| Formula | Space group | Case | Method | Work function [eV] |
|---|---|---|---|---|
| (33-1)-oriented Hf2S3 surface | #9 | terminated by Hf0.5S (out of Hf2S3), with Hf1.75S2.5 (out of Hf2S3) and Hf2S3 beneath | r2SCAN | 4.1 |
| (001)-oriented AuSn surface | #62 | AuSn-terminated, with AuSn beneath | r2SCAN | 4.4 |
| (001)-oriented Ba3Zn2As4 surface | #12 | Ba-terminated, with As beneath | r2SCAN+rVV10 | 3.1 |
| MgRuSn4 | I4/mcm | (001) surface, ending in half a plane of Mg over 2 Sn | r2SCAN | 3.7 |
| (10-10)-oriented Co2GaGe2 surface | #164 | Ga-terminated, with CoGe beneath | r2SCAN | 4.2 |
| (111)-oriented ordered CoGa0.5Al0.5 surface | #225 | Co-terminated, with Al beneath | r2SCAN | 4.1 |
| Mg2InGa2 | P4/mbm | (210) surface, ending in half a plane of In over Ga | r2SCAN | 3.9 |
| (111)-oriented Sr8Rh5 surface | #221 | terminated by a half-occupied layer of Rh, with 4 Sr beneath | r2SCAN | 2.4 |